{"compound": "amorphous mixed oxide of indium, gallium and zinc in the atomic proportions 1:2:1", "system": "Zn atom (neighbours O at 1.95, 1.95, 2.13 and 2.28 Å; nearest metal Zn at 2.93 Å; 2.0 Å from the defect) at an O vacancy (charge +1; the missing O was bonded to 1 In, 1 Ga and 1 Zn; nearest metals In at 1.9 Å, Zn at 2.0 Å, Ga at 2.7 Å, Zn at 3.4 Å and Ga at 3.5 Å)", "method": "HSE06 on r2SCAN geometries", "remark": "not checked against measurements; a learned potential made the glass; it may ionize in a larger cell; the isotropic part lacks core polarization; this form is never the stable one in HSE06", "isotropic part of the ⁶⁷Zn hyperfine interaction [MHz]": 145, "⁶⁷Zn hyperfine tensor eigenvalue closest to zero [MHz]": 140, "principal ⁶⁷Zn hyperfine coupling constant of intermediate magnitude [MHz]": 141, "principal ⁶⁷Zn hyperfine coupling constant of largest magnitude [MHz]": 154}
{"compound": "the aqueous cleavage of the Ge-Ge bond of GeHF2-GeH3 (a cluster model of germanium) by HF", "system": "3 further explicit waters, etchant at 1 mol/L, associative path", "method": "ωB97M-V/C-PCM//B3LYP-D4", "remark": "this method missed its lab check; the change with temperature is unreliable; the vibrations don't confirm a saddle; ωB97M-V's barriers for Ge and SiGe are far above those from measured etch rates", "log10 of the pseudo-first-order Eyring rate constant per bond in s⁻¹ at 80 °C and 1 mol/L etchant": -13.3}